[PBEsol] PuNTe (P4/nmm, no. 129), (001)-plane biaxial strain: +2%: out-of-plane strain normal to (001) = -2.313 %
[rVV10] CFN (P4/nmm, no. 129) (remark: without LO-TO splitting): ω_max(Γ) = 2283 cm-1
[r²SCAN+D3(BJ)] TaF3Br (C2/m, no. 12): V/N = 19.6 Å^3/atom
[evGW0@r²SCAN] ordered In0.4Ga0.6As (Imm2, no. 44): calculated bandgap = 0.87 eV; vs experimental value: In0.4Ga0.6As (alloy, F-43m): band gap = 0.9 eV (polycrystal, direct, n-type, extrapolated to 0 K, optical absorption)